DFT results

formula	space group	case	theory	remark	result
rhombohedral V₂TiTa₂C₅	R3m	-	rMS-RPBEl	doubtful	density of states within about 0.2 eV of the Fermi level 0.330 states/eV per atom
cubic HfSb	Fm-3m	-	DFT-r2SCAN	-	density of states within about 0.2 eV of the Fermi level 0.570 states/eV per atom; mean Fermi velocity 7.047 10⁵ m/s; energy relative to the P63/mmc structure 133.6 meV/atom
tetragonal Ta₃Mn₂Ag	P4/mmm	-	DFT-PBEsol	-	density of states within about 0.2 eV of the Fermi level 0.683 states/eV per atom; shear modulus (Hill average) 82.17 GPa; Young's modulus (Hill average) 218.2 GPa; elastic constant C11 373.3 GPa; elastic constant C12 134.2 GPa; elastic constant C13 154.2 GPa
tetragonal HfTiNbSn	P4mm	+1.6% biaxial strain in the (001) plane	r²SCAN+SOC	-	density of states within about 0.2 eV of the Fermi level 0.661 states/eV per atom; mean Fermi velocity 3.696 10⁵ m/s; energy relative to the unstrained cell 6.113 meV/atom; mean in-plane stress, positive in tension 3.078 GPa
tetragonal Mg₂PdAl	P4/mmm	-	DFT (LDA)	-	density of states within about 0.2 eV of the Fermi level 0.350 states/eV per atom; mean Fermi velocity 9.129 10⁵ m/s
rhombohedral YPdAu₄	R3m	-	DFT-PBEsol	-	density of states within about 0.2 eV of the Fermi level 0.476 states/eV per atom
MnPd8	I4/mmm	-	DFT-PBEsol	doubtful: two programs disagree under PBEsol	density of states within about 0.2 eV of the Fermi level 1.408 states/eV per atom; largest spin moment on one atom 3.884 μB
TaWCo6	Pmm2	-1% biaxial strain in the (001) plane	DFT-PBEsol	-	density of states within about 0.2 eV of the Fermi level 0.944 states/eV per atom; spin polarisation near the Fermi level -2.07 %; largest spin moment on one atom 0.595 μB; energy relative to the unstrained cell 3.657 meV/atom; mean in-plane stress, positive in tension -5.047 GPa